{"formula": "orthorhombic HfTaGe", "sg": "#46", "xc": "DFT (PBEsol)", "volume [Å³/atom]": 17.5}
{"formula": "trigonal Ga3Al3TeSe2S3", "sg": "#157", "case": "+2% isotropic strain within the (0001) plane", "xc": "DFT-LDA", "volume [Å³/atom]": 23.8}